First-principles data

At the RPBE//rev-vdW-DF2 level, SiH2I adsorbed on the CH3O-precovered Si-terminated NbSi2(10-12) surface (7.8 CH3O/nm²) (1.53 nm² cell) (remark: the same calculation in rev-vdW-DF2 missed its lab check on clean surfaces; the surface itself rearranges; the layer rearranges into a higher form than its reference, and a lower one may exist; an adsorbed state may be short-lived) shows a formation energy (against SiH4(g), HI(g) and H2(g)) of 1.04 eV.
According to rev-vdW-DF2, the surface reaction NHNH_ads → NHN_ads + H_ads on single-crystal Ir(100) (remark: this method missed its lab check) has an activation barrier from the adsorbed reactant of 1.15 eV and an energy of the transition state relative to the gas-phase reactant of -2.11 eV.
At the RPBE//r2SCAN+rVV10 level, the etch step (*O)Si(OH)3 + H2O(g) → *OH + Si(OH)4(g) (H2O breaking the last Si-O back bond, with a neighbouring group of the surface as the proton's relay; once the site has reacted with 1 H2O) on amorphous SiO2 with 4.1 OH per nm² (at a site where one Si atom starts bonded to O at 1.61, O at 1.62, O at 1.63, O at 1.64 Å, 1.45 nm² cell) (remark: r2SCAN+rVV10 missed its lab check on barriers; a higher saddle may lie on the way; one patch of a glass that a learned potential made; one site of one small amorphous model; the surface is metastable, as it has a lower form) shows an activation barrier (from the adsorbed state) of 1.42 eV and an overall barrier (largest rise from any state to a later one, desorption included) of 1.42 eV.
At the r2SCAN with a full core hole level, an O atom (neighbours Ga at 1.88 Å (which has 4 O), Ga at 1.93 Å (4 O), In at 2.12 Å (6 O); 2.1 Å from the defect) at an O vacancy (charge +2; the missing O was bonded to 3 In and 1 Ga; nearest metals Ga at 2.3 Å, In at 2.3 Å, In at 2.4 Å, In at 2.7 Å and Ga at 2.9 Å) in amorphous In-Ga oxide (In:Ga = 1:2) (remark: such values missed their lab check; a learned potential made the glass) shows a shift of the onset of the O K-edge absorption (relative to the same atom without the defect) of -0.23 eV and a shift of the centroid of the O K-edge absorption (relative to the same atom without the defect) of -0.25 eV.